Simulation summary

* K$_{2}$Cd$_{3}$GeP$_{4}$ [P$\bar{3}$m1, #164]: r2SCAN meta-GGA crystal density 4.07 g/cm3, ΔE vs. competing phases 14 meV/atom, atomisation energy per atom 2.59 eV per atom
* Ti$_{24}$Mo$_{8}$C$_{24}$N [Pmm2, #25], NSP calculation: r2SCAN meta-GGA crystal density 5.83 g/cm3, atomisation energy per atom 6.84 eV per atom, D(E$_{F}$) 0.349 per eV per atom
* Y$_{5}$Re$_{2}$O$_{12}$ [C2/m, #12]: r2SCAN meta-GGA crystal density 6.74 g/cm3, ΔE vs. competing phases -15 meV/atom, atomisation energy per atom 6.86 eV per atom
* Pd$_{4}$S [P$\bar{4}$2$_{1}$c, #114]: r2SCAN meta-GGA crystal density 10.19 g/cm3, ΔE vs. competing phases -1 meV/atom, atomisation energy per atom 4.08 eV per atom, D(E$_{F}$) 0.49 per eV per atom; vs measured: density = 10.27 g/cm³ (single crystal, 298 K)
* hexagonal ErNi2Al3 [#191]: r2SCAN meta-GGA crystal density 6.57 g/cm3, ΔE vs. competing phases -9 meV/atom, D(E$_{F}$) 0.35 per eV per atom
* Th$_{2}$C$_{3}$ [I$\bar{4}$3d, #220]: r2SCAN meta-GGA crystal density 10.56 g/cm3, ΔE vs. competing phases 22 meV/atom, atomisation energy per atom 7.32 eV per atom, D(E$_{F}$) 0.37 per eV per atom
* Ba8Sr2Au3WO16 [P-4m2]: r2SCAN meta-GGA crystal density 7.28 g/cm3, ΔE vs. competing phases 229 meV/atom, atomisation energy per atom 4.99 eV per atom
* Mg$_{3}$Rh$_{2}$Cd$_{3}$ [P$\bar{6}$2m, #189]: r2SCAN meta-GGA crystal density 7.05 g/cm3, ΔE vs. competing phases 22 meV/atom, atomisation energy per atom 2.70 eV per atom, D(E$_{F}$) 0.39 per eV per atom
* PbNi$_{8}$Co$_{3}$(PO$_{4}$)$_{8}$ [P1, #1]: r2SCAN+U crystal density 4.53 g/cm3, ΔE vs. competing phases 32 meV/atom
* GdGaGe [P3m1]: r2SCAN meta-GGA crystal density 7.74 g/cm3, ΔE vs. competing phases -9 meV/atom, atomisation energy per atom 4.31 eV per atom, D(E$_{F}$) 0.17 per eV per atom
* ZrMn$_{6}$Ge$_{6}$ [P6/mmm, #191]: r2SCAN meta-GGA crystal density 7.72 g/cm3, ΔE vs. competing phases 5 meV/atom, atomisation energy per atom 4.00 eV per atom, D(E$_{F}$) 0.28 per eV per atom
* NaNdO$_{2}$ [I4$_{1}$/amd, #141]: r2SCAN meta-GGA crystal density 5.37 g/cm3, ΔE vs. competing phases -97 meV/atom
* Ba$_{24}$Mn$_{7}$AlO$_{40}$ [I$\bar{4}$m2, #119]: r2SCAN+U crystal density 5.80 g/cm3, ΔE vs. competing phases 34 meV/atom
* InAsTe [Pnma, #62]: r2SCAN meta-GGA crystal density 5.51 g/cm3, ΔE vs. competing phases 76 meV/atom, atomisation energy per atom 2.77 eV per atom; vs measured: InAsTe (cubic): density = 6.1 g/cm³ (calculated from lattice parameter, X-ray diffraction)
* CrMn$_{2}$AlB$_{4}$ [Pmmm, #47], NSP calculation: r2SCAN meta-GGA crystal density 5.81 g/cm3, atomisation energy per atom 5.10 eV per atom, D(E$_{F}$) 0.462 per eV per atom
* RbFeCl4 [Pnma]: r2SCAN+U+rVV10 crystal density 2.64 g/cm3, ΔE vs. competing phases 1 meV/atom